Computed values

With r2SCAN+rVV10, we obtain for the Cl interstitial (Cl_{i}) in CdI2-type hafnium(IV) sulfide a nearest-neighbor Cl-Hf distance (charge state -1) of 2.54 Å.